DFT results

formula & space group & method & remark & formation energy per atom [eV/atom] \\
\hline
Al$_2$IClBr$_4$ & P1, #1 & rVV10 & doubtful: it relaxed to a cell whose proportions differ from the given one's by over 8% & -1.35 \\
LiAgGeO$_3$ & P2$_1$2$_1$2$_1$, #19 & optPBE-vdW & - & -1.54 \\
ScZrRh$_2$ & Fm-3m, #225 & rev-vdW-DF2 & - & -0.90 \\
K$_3$ClBr$_2$ & P-3m1, #164 & HSE & - & -1.97 \\
CdAl$_4$O$_7$ & C2/c, #15 & GGA-PBEsol & - & -2.71 \\
Ta$_2$AgAl$_5$ & P4/mmm, #123 & GGA-PBEsol & - & -0.10 \\
LiGeSb & P63mc & MACE-MPA-0 (machine-learned potential) & - & -0.17 \\
CsKPdO2 & C2/m & GGA-PBEsol & - & -1.01 \\
Ta$_3$NbSb$_4$O$_4$ & P1, #1 & DFT-LDA & doubtful: it includes the strain energy of another functional's geometry & -1.31 \\
SnHf2SiO8 & P2/m & SCAN & doubtful: it includes the strain energy of another functional's geometry & -3.04 \\
trigonal V2SSeTe2 & P3m1, No. 156 & rVV10 & - & -0.53 \\
CaYNO & P4/mmm & WC & - & -2.40 \\